vdW-DF-C09 gives Ga8Al2N4As3P3 in Pm (remark: doubtful: it includes the strain energy of another functional's geometry) a ΔE_mix vs. R3m Ga4AlN2P3 and R3m Ga4AlN2As3 of 3.552 meV/atom.
vdW-DF-C09 predicts that Ga4AlN2AsP2 in Pm (remark: doubtful: it includes the strain energy of another functional's geometry) has a ΔE_mix vs. R3m Ga4AlN2P3 and R3m Ga4AlN2As3 of 4.539 meV/atom.